Simulation summary

orthorhombic Al7 Rh5 Sc1 [Imm2, No. 44] by DFT (PBEsol) -> net magnetic moment μ 0.00 Bohr magnetons per atom
tetragonal Be3 Mg1 Te6 Zn2 [I4̄2d, No. 122] by r2SCAN+rVV10 -> shear modulus G 29 GPa, elastic modulus 73 GPa
L10 CoPt [P4/mmm] by r2SCAN meta-GGA -> Fermi velocity (RMS average) 6.00 10⁵ m/s, plasma frequency ω_p along a 7.26 eV, ω_p,b 7.26 eV, ħω_p,c 6.38 eV
orthorhombic B12 Ir12 Na1 Sr4 [F222, No. 22] by r2SCAN meta-GGA -> shear modulus G 67 GPa, elastic modulus 179 GPa